Calculated properties

1. bixbyite In2O3 in Ia-3, Bi on In's site, charge +1, spin 1/2, on the In site with 6 O at a mean 2.19 Å, about C2 symmetry, nucleus: In with 6 O at 2.11 to 2.26 Å, 3.44 Å from the atom with the most spin, mean of 2 alike: DD-PBE0 on HSE06 geometries (remark: the isotropic part lacks core polarization) ¹¹⁵In isotropic hyperfine constant -13.7 MHz, anisotropic ¹¹⁵In hyperfine interaction constant b (A∥ = a + 2b) -0.38 MHz
2. zinc-blende InP in F-43m, Ge on P's site, charge 0, spin 1/2, about C1 symmetry, nucleus: In with 3 P at 2.56 to 2.57 Å and 1 Ge at 2.57 Å, 2.57 Å from the atom with the most spin: PBEsol on HSE06 geometries (remark: sensitive to the k-mesh; the isotropic part lacks core polarization) ¹¹⁵In isotropic hyperfine constant -55.6 MHz, anisotropic ¹¹⁵In hyperfine interaction constant b (A∥ = a + 2b) -1.03 MHz